Calculated properties

compound & case & method & remark & result \\
\hline
amorphous indium gallium zinc oxide with an atomic ratio of In:Ga:Zn = 1:1:2 & In atom (with a share of the trapped electrons; neighbours O at 2.10, 2.19, 2.20 and 2.30 Å; nearest metal Zn at 2.87 Å; 1.86 Å from the defect) at an O vacancy (charge 0; the missing O was bonded to 1 In, 1 Ga and 2 Zn; nearest metals Zn at 1.8 Å, In at 1.9 Å, Zn at 1.9 Å, Ga at 2.5 Å and Zn at 3.4 Å) & LAK on r2SCAN geometries & such values missed their lab check, which had only other elements; a learned potential made the glass & ¹¹⁵In C_Q -191 MHz; asymmetry parameter of the nuclear quadrupole interaction 0.12 \\
amorphous indium gallium zinc oxide with an atomic ratio of In:Ga:Zn = 2:1:3 & Zn atom (bonded to 4 O; 3.89 Å from the defect) at an O vacancy (charge 0; the missing O was bonded to 1 In, 1 Ga and 2 Zn; nearest metals Zn at 1.6 Å, Zn at 1.6 Å, In at 2.0 Å, Ga at 2.3 Å and Zn at 3.3 Å) & LAK on r2SCAN geometries & such values missed their lab check; a learned potential made the glass & zinc-67 quadrupolar coupling C_Q 16.5 MHz \\
Mo(100) with subsurface interstitial N & the most weakly bound atom of an adsorbed layer of 10.1 N atoms/nm² (8 per cell), with the others left on the surface, most stable site up to 2.15 Å deep & BEEF-vdW on rescaled rev-vdW-DF2 geometries & the same calculation in rev-vdW-DF2 missed its lab check on pure metals & energy difference ΔE with respect to N at the surface adsorption site 1.43 eV \\
interstitial H near the interface of SiO2 on Ge(001) & 5.6 Å into the amorphous SiO2 from interface 2, bonded to 1 O at charge +1, bonded to 1 Si at charge -1 & DFT-HSE06 & one site in one model; a metastable level; this method missed its lab check; includes rebonding & configuration coordinate displacement ΔQ for the 0/-1 transition 9.4 amu^½ Å \\